{"formula": "0°-aligned MoS₂/MoS₂ bilayer with both layers on AbA sites", "case": "out-of-plane pressure of 8 GPa, stacking labeled bottom to top, anions in uppercase", "xc": "optB86b-vdW", "remark": "not checked against measurements; sensitive to the choice of valence shells", "energy (enthalpy) difference with respect to the AbA BcB configuration [meV per unit cell]": 320.08, "interlayer spacing d (between the facing atomic planes) [Å]": 3.121}